Calculated properties

rhombohedral Cr₃WO₆ (space group R3) by hybrid DFT (HSE06) → calculated minimum direct energy gap 2.16 eV, crystallographic density D_x 7.18 g cm⁻³